Simulation summary

Within r²SCAN+rVV10, ThGeO4 (I41/amd) (-1% uniaxial strain along [100]) is found to have a calculated band gap of 4.6 eV.